First-principles data

compound, symmetry, system, method, remark, result
β-TiBr3, -, -, PBE+D3(BJ), doubtful, density of states within about 0.2 eV of the Fermi level 0.640 states/eV per atom; spin polarisation near the Fermi level 65.48 %
fluorite-type AuGa2, -, -, rSCAN, -, density of states within about 0.2 eV of the Fermi level 0.295 states/eV per atom
Mo3Ag, "P2/m, No. 10", uniaxial [100] strain of +3%, PBE, -, density of states within about 0.2 eV of the Fermi level 0.741 states/eV per atom
K2CoNiF6, "P4/mmm, No. 123", -, r2SCAN, "doubtful: a missing or small moment may come from starting with too little spin, or none", density of states within about 0.2 eV of the Fermi level 0.409 states/eV per atom
CrCS, "Pmn21, No. 31", "[001] axis strained by -1.5%, remaining dimensions unchanged", r2SCAN, -, density of states within about 0.2 eV of the Fermi level 0.575 states/eV per atom
Ru4Ir, "P-3m1, No. 164", -, LDA, -, density of states within about 0.2 eV of the Fermi level 0.831 states/eV per atom
Cu4Al3, "C2/m, No. 12", ε_biax = +2% in the (001) plane, r2SCAN, -, "density of states within about 0.2 eV of the Fermi level 0.240 states/eV per atom; energy relative to the unstrained cell 1.883 meV/atom; mean in-plane stress, positive in tension 0.764 GPa"
AuBi3, "P4/mmm, No. 123", -, r2SCAN, doubtful, density of states within about 0.2 eV of the Fermi level 0.386 states/eV per atom; mean Fermi velocity 11.79 10⁵ m/s; energy relative to the Fm-3m structure -110.9 meV/atom
Co3Cu3Sn2, "Pmm2, No. 25", -, PBEsol, -, density of states within about 0.2 eV of the Fermi level 0.910 states/eV per atom; spin polarisation near the Fermi level -43.61 %; largest spin moment on one atom 1.007 μB
cubic Laves phase ThOs2, -, -, AM05, -, density of states within about 0.2 eV of the Fermi level 0.849 states/eV per atom
SnMoO4F2, Pmmm, at 2 GPa, LDA, -, density of states within about 0.2 eV of the Fermi level 0.234 states/eV per atom
TiGaSb, "Fdd2, No. 43", ε_biax = +0.8% in the (010) plane, PBEsol, -, "density of states within about 0.2 eV of the Fermi level 0.380 states/eV per atom; energy relative to the unstrained cell 0.903 meV/atom; mean in-plane stress, positive in tension 1.582 GPa"